{"compound": "AlSb", "space_group": "#216", "system": "(111) ISF, 2% biaxial tensile strain in the plane", "method": "HSE06 on r2SCAN geometries", "electron potential energy discontinuity at the fault, positive if higher on the cation-face side [eV]": 0.016}
{"compound": "isolated Ge⁰–Cs⁰ atom pair", "system": "lowest-lying state found, measured from the free-atom dissociation limit", "method": "scalar-relativistic ωB97M-V", "remark": "not checked against measurements", "interaction potential at an internuclear distance of 0.3 Å [eV]": 10325.9, "interaction potential at an internuclear distance of 0.35 Å [eV]": 7000.8, "interaction potential at an internuclear distance of 0.4 Å [eV]": 4888.6, "interaction potential at an internuclear distance of 0.45 Å [eV]": 3437.1, "interaction potential at an internuclear distance of 0.5 Å [eV]": 2491.3, "interaction potential at an internuclear distance of 0.6 Å [eV]": 1411.7}
{"compound": "Si-C bond-breaking step in wet etching of low-k SiCOH (modeled by the Si(OSiH3)(OH)2-CH3 cluster) by aqueous OH⁻", "system": "3 extra explicit H2O, [etchant] = 1 M, associative pathway", "method": "LC-ωPBE-D3(BJ)/SMD//B3LYP-D4", "remark": "this method missed its lab check; the change with temperature is unreliable; B3LYP-D4 and ωB97M-V disagree, so the saddle may be misplaced", "log10 k (Eyring, per bond, k in s⁻¹, 80 °C, 1 M etchant)": -9.1}
{"compound": "InGaZnO4:Lu (R3m) at a doping concentration of 7.7×10²⁰ cm⁻³ (6.25% of Zn replaced)", "system": "host crystal with unmixed Ga and Zn layers at its undoped r2SCAN lattice constants, regularly spaced neutral dopants, without spin-orbit effects", "method": "LAK on r2SCAN geometries", "remark": "not checked against measurements", "number of delocalised electrons contributed per dopant": 1}
{"compound": "ordered In0.75Al0.25As", "space_group": "#215", "system": "Fe atom occupying an In lattice site, chemically ordered alloy", "method": "r2SCAN+rVV10", "Bader charge of the Fe atom in charge state 0 [e]": 0.87, "Bader charge of the Fe atom in charge state -1 [e]": 0.75}
{"compound": "Mo self-adatom at a close-packed step on Mo(110), W impurities filling alternate edge positions", "method": "transition-state theory on r2SCAN+rVV10", "remark": "this method missed its lab check on barriers; the slab's magnetism may be an artefact; the added element's arrangement is assumed; the prefactor is assumed, and may be tenfold off", "Γ_ex per path for step descent at 25 °C [s⁻¹]": 0.034, "Γ_ex per path for step descent at 100 °C [s⁻¹]": 20, "Γ_ex per path for step descent at 250 °C [s⁻¹]": 29000, "Γ_ex per path for step descent at 400 °C [s⁻¹]": 1.6e+06}
{"compound": "otherwise H-covered Si(001)-2×1 with unrebonded SB steps", "system": "reaction CH3* + H* → CH4(g) (recombinative desorption) at two neighbouring atoms of a step's edge (Si-CH3 and Si-H), 4.73 nm² cell", "method": "r2SCAN+rVV10", "remark": "this method missed its lab check on barriers; a spin crossing wasn't calculated; a state with two lone dangling bonds may have a lower, spin-polarized form; its electronic state is in doubt", "E_b,rev referenced to the adsorbed products [eV]": 1.18}
{"compound": "a-InGaZnO (In:Ga:Zn = 2:1:3)", "system": "In atom (bonded to 5 O; 3.65 Å from the defect) at interstitial H (charge -1; as a hydroxyl; nearest metals Zn at 2.5 Å, Zn at 2.5 Å, Zn at 2.6 Å, In at 2.7 Å and In at 2.7 Å)", "method": "r²SCAN", "remark": "such values missed their lab check, which had only other elements; a learned potential made the glass; metals trap two of the electrons, and in HSE06 such forms are almost never as stable as charge +1; includes a lasting rearrangement of the glass; the sign means little, as η is near 1", "C_Q (e²qQ/h) of ¹¹⁵In [MHz]": -230, "quadrupole asymmetry parameter η": 0.98}
{"compound": "SiGe (F-43m) at a substitutional Ga doping level of 8.7×10²⁰ cm⁻³ (Ge-site dopant fraction x = 3.7%)", "system": "chemically ordered alloy, periodic neutral impurities, r2SCAN lattice of the undoped host, spin-orbit coupling neglected", "method": "r²SCAN", "remark": "not checked against measurements", "root-mean-square matrix element for hole scattering by dopants, multiplied by the cell volume, at wavevector transfer 0.65 Å⁻¹ and 0.43 eV from the band edge [eV Å³]": 41}
{"compound": "(Zn, Zr)-codoped w-GaN with Zn on 12.5% and Zr on 12.5% of cation sites", "system": "relaxed lattice parameters and positions (zero stress), one Ga36Zn6Zr6N48 SQS, no configurational averaging", "method": "LDA", "remark": "not checked against measurements", "lattice parameter a [Å]": 3.221, "lattice parameter c [Å]": 5.154}
{"compound": "HfZrO4", "space_group": "P21", "system": "H on O's site, an ordered alloy, on the 2a site with 2 Zr + 1 Hf + 1 O neighbours at a mean 2.21 Å", "method": "DD-RSH-CAM", "shortest H–Zr bond length, q = +1 [Å]": 2.13, "Δr(H) from the lattice site, q = +1 [Å]": 0.04, "shortest H–Zr bond length, q = 0 [Å]": 2.07, "Δr(H) from the lattice site, q = 0 [Å]": 0.14, "shortest H–Zr bond length, q = -1 [Å]": 2.03, "Δr(H) from the lattice site, q = -1 [Å]": 0.49}
{"compound": "bare a-Al2O3 slab", "system": "reaction Al(acac)2* + Hacac(g) → Al(acac)3* + H* (on O) at a top Al atom (originally bonded to 3 O), 1.11 nm^2 surface supercell", "method": "ωB97M-V//r2SCAN+rVV10", "remark": "not checked against measurements; a state may be metastable; crowded by its periodic images; one patch of a glass that a learned potential made", "reaction energy of the ligand's uptake [eV]": -1.40}
{"compound": "gaseous Ti(NMe2)2", "system": "name: bis(dimethylamido)titanium", "method": "ωB97M-V//ωB97X-D3(BJ)", "multiplicity of the electronic ground state": 3}
{"compound": "zinc blende ZnS", "space_group": "#216", "system": "defect pair of a vacancy on the S sublattice and an O atom occupying a S lattice site, ground-state configuration along the migration path", "method": "r²SCAN", "remark": "a rival form or path lies close; not checked against measurements", "algebraically smallest eigenvalue of P_ij, the elastic dipole tensor, in the 0 charge state (positive if the crystal expands) [eV]": -21.4, "intermediate principal elastic dipole component, charge 0 (sign convention: positive = expansive) [eV]": -21.2, "highest principal component of the elastic dipole tensor, P_max (charge state 0, positive for expansion of the host) [eV]": -12.5}
{"compound": "gaseous ZrCp2Cl2⁺", "system": "doublet, cation of: dichlorobis(cyclopentadienyl)zirconium", "method": "ωB97X-D3(BJ)", "highest Hirshfeld spin population on one cyclopentadienyl ligand": 0.58, "Hirshfeld ρ_s per Cl atom": 0.04}
{"compound": "gaseous WO(NH2)", "system": "name: amidooxotungsten", "method": "ωB97M-V//ωB97X-D3(BJ)", "remark": "a ground state's spin is unsure", "contribution of tungsten 6s atomic orbitals to the molecular orbital holding the excess electron in the relaxed anion [%]": 64, "contribution of tungsten 5d atomic orbitals to the molecular orbital holding the excess electron in the relaxed anion [%]": 23, "fraction of the relaxed anion's excess-electron orbital outside the occupied free-atom shells [%]": 7, "root-mean-square orbital radius r_rms of the excess electron (relaxed anion) [Å]": 2.1}
{"compound": "pristine tungsten (110) substrate", "system": "C atom (in C5H5Ru; bonded to H, 2 C and Ru; one of 5 alike) of the adsorbed product of the step RuCp2 → Ru(C5H5)* + C5H5*, adsorbed at a surface density of 0.88 × 10¹⁴ per cm²", "method": "RPBE ΔSCF on r2SCAN+rVV10 geometries", "remark": "not checked against measurements; the product may have lower forms", "C 1s core-level shift relative to C bonded to H, 2 C and Ru in gas-phase RuCp2 (adsorbate-free surface's work function added) [eV]": -1.01}
{"compound": "OsSi(110), CsCl structure type, smooth bare surface", "system": "1×1 lateral periodicity", "method": "r²SCAN", "top-layer relaxation (negative inward) [%]": -0.5}
{"compound": "reaction CH2NCH* → CH2N* + CH* on Mo/Si-terminated tetragonal MoSi2(110)", "method": "RPBE//rev-vdW-DF2", "activation energy (E_a) relative to the adsorbed reactant state [eV]": 0.91}
{"compound": "wurtzite GaN", "system": "Cu interstitial, q = +1, n_def = 1 × 10²⁰ cm⁻³, no scattering by free carriers", "method": "r2SCAN + T-matrix and Boltzmann transport", "remark": "this method missed its lab check on dopants that give free carriers; the defect's scattering is probably a little low", "mean phonon relaxation rate due to defect scattering at 1 THz [ns⁻¹]": 0.083, "mean phonon relaxation rate due to defect scattering at 1.5 THz [ns⁻¹]": 0.60, "mean phonon relaxation rate due to defect scattering at 2 THz [ns⁻¹]": 3.6, "mean phonon relaxation rate due to defect scattering at 3 THz [ns⁻¹]": 67, "mean phonon relaxation rate due to defect scattering at 4 THz [ns⁻¹]": 81, "mean phonon relaxation rate due to defect scattering at 6 THz [ns⁻¹]": 82}
{"compound": "a-InGaZnO (In:Ga:Zn = 3:1:2)", "system": "O atom (bonded to 2 In and 1 Ga; 2.88 Å from the defect) at interstitial H (charge -1; as H on metal; nearest metals Zn at 1.7 Å, In at 1.9 Å, Ga at 2.4 Å, Zn at 3.2 Å and In at 3.3 Å)", "method": "r²SCAN", "remark": "not checked against measurements; a learned potential made the glass; usually not the lowest form at this charge; without the cell's charged background, about 0.2 eV higher per unit of positive charge; with the core hole its sign may differ", "initial-state O 1s core-level shift (CLS) from the mean O binding energy in the defect-free film [eV]": -0.01, "initial-state O 1s core-level binding energy shift relative to the same atom in the defect-free structure [eV]": -0.10}
{"compound": "gaseous Zr(iPr)(OMe)3", "system": "name: isopropyltrimethoxozirconium", "method": "binary-encounter-Bethe (BEB) theory on Hartree-Fock orbitals with an ωB97M-V threshold", "remark": "not checked against measurements; Hartree-Fock's electronic state may differ from DFT's", "Maxwellian electron-impact ionization rate coefficient at T_e = 2 eV [m³/s]": 6.8e-16, "Maxwellian electron-impact ionization rate coefficient at T_e = 3 eV [m³/s]": 4.8e-15, "Maxwellian electron-impact ionization rate coefficient at T_e = 5 eV [m³/s]": 3e-14, "Maxwellian electron-impact ionization rate coefficient at T_e = 10 eV [m³/s]": 1.6e-13}
{"compound": "amorphous InGaZnO4", "system": "O atom (bonded to 1 In, 1 Ga and 2 Zn; 3.43 Å from the defect) at interstitial H (charge +1; as a hydroxyl; nearest metals Zn at 2.4 Å, Zn at 2.5 Å, Zn at 2.6 Å, In at 2.7 Å and Zn at 2.9 Å)", "method": "HSE06 on r2SCAN geometries", "remark": "such values missed their lab check; a learned potential made the glass; includes a lasting rearrangement of the glass", "¹⁷O quadrupole coupling constant (C_Q) [MHz]": 3.85}
{"compound": "bare TiN(100) versus amorphous SiO2 with 4.1 OH per nm²", "system": "initial uptake of bis(ethylbenzene)molybdenum after the inhibitor butanal (100 Pa; a layer with a one-molecule gap in each cell wherever it stays), precursor at 10 Pa", "method": "transition-state theory on rev-vdW-DF2//r2SCAN+rVV10 (no better than guessing on published processes)", "remark": "this method missed its lab check on sticking probabilities; first steps on ideal surfaces, not a film's selectivity; one patch of a glass that a learned potential made; the limits are for a further step that takes 1 s or no time; the slab has a lower form; this approach missed its lab check on selectivity; uptake on SiO2 is rough; uptake on TiN(100) is rough", "lower limit of the base-10 logarithm of the rate of uptake on TiN(100) relative to that on SiO2 at 150 °C": -12.8, "lower limit of the base-10 logarithm of the rate of uptake on TiN(100) relative to that on SiO2 at 250 °C": -9.7, "lower limit of the base-10 logarithm of the rate of uptake on TiN(100) relative to that on SiO2 at 350 °C": -7.7, "upper bound of the log10 uptake-rate ratio of TiN(100) to SiO2 at 150 °C": -10.4, "upper bound of the log10 uptake-rate ratio of TiN(100) to SiO2 at 250 °C": -5.2, "upper bound of the log10 uptake-rate ratio of TiN(100) to SiO2 at 350 °C": -1.6}